First-principles data

LDA run on CSe2 (space group P42/mnm), at 6 GPa finished: lowest zone-centre optic mode frequency (negative when imaginary) = 47.02 cm-1
SevenNet-l3i5+D3(BJ) (machine-learned potential) run on C3F3BrN2S3 (space group P21/m, No. 11) (remark: doubtful: it relaxed to a cell whose proportions differ from the given one's by over 8%) finished: lowest zone-centre optic mode frequency (negative when imaginary) = -52.61 cm-1
r2SCAN run on GaNi2Co (space group P4/mmm, No. 123), -3% (001) biaxial strain, out-of-plane dimension fixed finished: lowest zone-centre optic mode frequency (negative when imaginary) = 186.4 cm-1
SevenNet-0 (machine-learned potential) run on NbLuS4 (space group C2/c, No. 15) finished: lowest zone-centre optic mode frequency (negative when imaginary) = 58.18 cm-1
PBEsol run on Ge (germanium) (space group C2/m, No. 12) finished: lowest zone-centre optic mode frequency (negative when imaginary) = 42.06 cm-1
PET-OMat-S (machine-learned potential) run on Pb3STe2 (space group Immm, No. 71) finished: lowest zone-centre optic mode frequency (negative when imaginary) = -72.44 cm-1
rVV10 run on CBr2Se4 (space group Pna21, No. 33), P = 1 GPa finished: lowest zone-centre optic mode frequency (negative when imaginary) = 18.42 cm-1
MACE-MPA-0 (machine-learned potential) run on Sn4CdZnO6 (space group Pm, No. 6) finished: lowest zone-centre optic mode frequency (negative when imaginary) = 33.14 cm-1
LDA run on BaKAs (space group F-43m, No. 216) finished: lowest zone-centre optic mode frequency (negative when imaginary) = 109.6 cm-1, refractive index difference n_e − n_o = 0.000
PET-OMat-S (machine-learned potential) run on CoTiO3 (cobalt metatitanate) (space group Pnma, No. 62) finished: lowest zone-centre optic mode frequency (negative when imaginary) = -141.7 cm-1
PET-OMat-S (machine-learned potential) run on AlCo2Sc2 (space group Immm, No. 71) finished: lowest zone-centre optic mode frequency (negative when imaginary) = 150.4 cm-1
PBEsol run on Rb2Pt3S4 (space group Fmmm) finished: lowest zone-centre optic mode frequency (negative when imaginary) = 49.37 cm-1, orientationally averaged electronic relative permittivity ε_r,∞ = 6.436, direction-averaged n(0) = 2.537
MACE-MPA-0 (machine-learned potential) run on ULi4Na2O6 (space group P-3m1, No. 164) finished: lowest zone-centre optic mode frequency (negative when imaginary) = -183.6 cm-1
MACE-MPA-0 (machine-learned potential) run on IrNi5 (space group P4/mmm, No. 123) finished: lowest zone-centre optic mode frequency (negative when imaginary) = 87.71 cm-1
PET-OMAD-S (machine-learned potential) run on Pd2W3 (space group I4/mmm, No. 139) finished: lowest zone-centre optic mode frequency (negative when imaginary) = 49.33 cm-1
SevenNet-0 (machine-learned potential) run on Sn5Si8C (space group R3m) (remark: doubtful: it relaxed to a cell whose proportions differ from the given one's by over 8%) finished: lowest zone-centre optic mode frequency (negative when imaginary) = 22.88 cm-1
rev-vdW-DF2 run on β-indium(II) selenide, (0001) in-plane biaxial strain of -2% finished: lowest zone-centre optic mode frequency (negative when imaginary) = 16.08 cm-1
SevenNet-0 (machine-learned potential) run on MgCu4P2 (space group R-3m) finished: lowest zone-centre optic mode frequency (negative when imaginary) = 65.94 cm-1
PET-MAD-S 1.6 (machine-learned potential) run on Rb2FrSbTe4 (space group I-42m, No. 121) finished: lowest zone-centre optic mode frequency (negative when imaginary) = 20.58 cm-1
MACE-MPA-0 (machine-learned potential) run on CuIr2LiO6 (space group R3, No. 146) finished: lowest zone-centre optic mode frequency (negative when imaginary) = 78.84 cm-1
r²SCAN+D3(BJ) run on tetragonal CHN (space group I4mm, No. 107), P = 2 GPa finished: lowest zone-centre optic mode frequency (negative when imaginary) = 266.2 cm-1
HSE12s run on ScMgS2 (space group R-3m, No. 166) finished: lowest zone-centre optic mode frequency (negative when imaginary) = 204.7 cm-1
PBEsol run on Mn2La (space group Fd-3m, No. 227) (remark: not the ground state) finished: lowest zone-centre optic mode frequency (negative when imaginary) = 111.4 cm-1
PET-OMat-S (machine-learned potential) run on Al2Sc6O (space group Fm-3m, No. 225) finished: lowest zone-centre optic mode frequency (negative when imaginary) = 106.8 cm-1
MACE-MPA-0 (machine-learned potential) run on LaSeBr (space group Pnma, No. 62) finished: lowest zone-centre optic mode frequency (negative when imaginary) = 21.34 cm-1
r2SCAN run on USi3 (uranium trisilicide) (space group Pm-3m, No. 221), +1.5% (001) biaxial strain, out-of-plane dimension fixed finished: lowest zone-centre optic mode frequency (negative when imaginary) = 161.7 cm-1
MACE-MPA-0 (machine-learned potential) run on GaNiO3 (space group P63/mmc, No. 194) finished: lowest zone-centre optic mode frequency (negative when imaginary) = 65.82 cm-1
PET-OMat-S (machine-learned potential) run on Ru12Al2Ge (space group I4/m) finished: lowest zone-centre optic mode frequency (negative when imaginary) = 104.3 cm-1
r2SCAN run on SnNiAu2 (space group P4/mmm, No. 123) finished: lowest zone-centre optic mode frequency (negative when imaginary) = 13.16 cm-1
PBEsol run on α-AuTi3 (space group Pm-3m, No. 221) finished: lowest zone-centre optic mode frequency (negative when imaginary) = 149.0 cm-1
PBEsol run on RhSbS (space group Pmn21, No. 31) finished: lowest zone-centre optic mode frequency (negative when imaginary) = 102.9 cm-1
EAM (force field) run on NiCo2 (space group C2/m, No. 12) finished: lowest zone-centre optic mode frequency (negative when imaginary) = 160.0 cm-1